Compound  Symmetry  Case  Functional  Result  expt.
tetragonal TaW₅Ti₂  I4/mmm  -  DFT-PBEsol  calculated energy band gap 0.00 eV  -
rhombohedral NaSbSe₂  R-3m  (11-20) in-plane biaxial strain of -1.5%  DFT-HSE06  calculated minimum direct band gap 1.388 eV; total energy per atom referenced to zero strain 3.008 meV/atom; avg. in-plane stress (+ = tension) -1.277 GPa  unstrained NaSbSe2 (Fm-3m): band gap = 1.3 eV (298 K, approximate)
tetragonal NiCuIn₄  P4/mmm  under an applied pressure of 6 GPa  DFT (LDA)  D(E) averaged from about 0.2 eV below to about 0.2 eV above E_F 0.334 states/eV per atom  -
MoNi6Al  P4/mmm  -  HISS  cell volume per atom 11.0 Å³/atom  -
triclinic ordered BiAl₀.₇₅Ga₀.₂₅O₃  P-1  -  SevenNet-0 (machine-learned potential)  lowest ω_opt(Γ) (< 0 if imaginary) 17.01 cm⁻¹  -
tetragonal CaMo₂O₄  I4₁/amd  -  PBEsol+U+SOC  maximum spin magnetic moment on a single atom 2.526 μ_B; maximum absolute site-resolved orbital moment m_orb 0.076 μ_B  -
rhombohedral In₇N₂P₄As  R3m  -  DFT-r2SCAN  formation energy -0.13 eV/atom  -
anatase-type zirconium(IV) oxide  -  (110) in-plane biaxial strain of +2.4%  DFT-PBEsol  lowest ω_opt(Γ) (< 0 if imaginary) 98.04 cm⁻¹; average lattice thermal conductivity at room temperature 12.26 W m⁻¹ K⁻¹; lattice thermal conductivity perpendicular to the c axis at room temperature 14.58 W m⁻¹ K⁻¹; average κ_L at room temperature (isotopically pure) 12.37 W m⁻¹ K⁻¹  unstrained ZrO2 (phase not stated): thermal conductivity = 2 W/(m K) (273 to 1473 K), thermal conductivity = 2 W/(m K) (ceramic, stabilised)